triclinic FMg₁₆N₂₃Sb₈ in P1, #1, (101̄) surface by DFT-r2SCAN => specific surface energy 1.4 J/m²
rhombohedral CdInPS in R3m, #160, (011̄5) surface by r2SCAN+rVV10 (remark: may be polar) => specific surface energy 0.9 J/m²
trigonal CsNaO₁₆Sr₁₂Tl₆ in P3m1, #156, (011̄3) surface by r2SCAN+rVV10 => specific surface energy 0.5 J/m²
tetragonal AgI in P4/nmm, #129, (101) surface by r2SCAN+rVV10 => specific surface energy 0.2 J/m²
orthorhombic B₂PrRu₂ in Fddd, #70, (110) surface by DFT-r2SCAN => specific surface energy 1.9 J/m²
cubic C₄NbTi₃ in Pm3̄m, #221, (100) surface by DFT-r2SCAN => specific surface energy 1.7 J/m²
tetragonal GeHf₂Pt₂Sn in P4̄m2, #115, (101) surface by r2SCAN+rVV10 => specific surface energy 2.0 J/m²
monoclinic Ag₂O₃Te in P2₁/c, #14, (011) surface by DFT-r2SCAN => specific surface energy 0.3 J/m²
Tm2RhGe2 in C2/m, (20-1) surface by DFT-r2SCAN => specific surface energy 1.1 J/m²
ScZn3As3 in P63mc, (10-10) surface by DFT-r2SCAN => specific surface energy 0.5 J/m²
monoclinic N₂Ti₅ in C2/c, #15, (311̄) surface by DFT-r2SCAN => specific surface energy 2.5 J/m²
orthorhombic Au₂Cu₆Pd₄Y in Immm, #71, (001) surface by DFT-r2SCAN => specific surface energy 1.4 J/m²
orthorhombic Cu₂La₂Pb in Cmmm, #65, (041) surface by DFT-r2SCAN => specific surface energy 0.8 J/m²
RhVO4 in Cmcm, (201) surface by r2SCAN+U => specific surface energy 1.4 J/m²
Fe6Ge2P in P-62m, (11-21) surface by DFT-r2SCAN => specific surface energy 1.2 J/m²
hexagonal Au₂CsLuSb₂ in P6₃/mmc, #194, (0001) surface by DFT-PBEsol => specific surface energy 0.3 J/m²
hexagonal Be₃Cu₂Mg in P6/mmm, #191, (112̄0) surface by DFT-r2SCAN => specific surface energy 1.9 J/m²
D022 Ni₃Ta, (110) surface, spin-restricted by DFT-r2SCAN => specific surface energy 3.0 J/m²
TlDy15O23(O2) in P1, (3-11) surface by DFT-r2SCAN => specific surface energy 1.0 J/m²
orthorhombic Al₃GaSb₄ in Pmn2₁, #31, (120) surface by r2SCAN+rVV10 => specific surface energy 0.7 J/m²
trigonal PtSn₄ in P3₁21, #152, (101̄1) surface by DFT-r2SCAN => specific surface energy 0.4 J/m²
tetragonal Cs₂PdS₁₂Si₅ in I4/mcm, #140, (100) surface by DFT-r2SCAN => specific surface energy 0.1 J/m²
WC-type SZr, (202̄1) surface by r2SCAN+rVV10 => specific surface energy 2.0 J/m²
Ta2NiOs2Rh in Pmma, (012) surface, no spin by DFT-PBEsol => specific surface energy 3.0 J/m²